| crystal | space group | method | result |
|---|---|---|---|
| MgAlVO4 | Imma | DFT (r2SCAN) | total magnetic moment per atom 0.00 Bohr magnetons per atom |
| yttrium palladium silicide YPd5Si | P4/mmm, No. 123 | DFT (r2SCAN) | ΔEf -0.84 eV/atom |